Computed values

Y on Hg's site in HgSnF6 [R-3] was studied in a hydrogen-like model (on r2SCAN+rVV10's band mass) (remark: a hydrogen-like estimate), where its HSE06 donor charge transition level below the conduction band minimum equals 0.12 eV and its HSE06 depth of the defect's deepest level from the nearer band edge equals 0.12 eV.

Pd on Ag's site in AgPHSF [P21/c] was studied in the study of a defect in HSE06 (with r2SCAN's lattice and size correction), where its HSE06 donor charge transition level below the conduction band minimum equals 2.59 eV, its HSE06 acceptor ionisation energy of the defect, measured from the top of the valence band equals 1.47 eV and its HSE06 depth of the defect's deepest level from the nearer band edge equals 1.47 eV.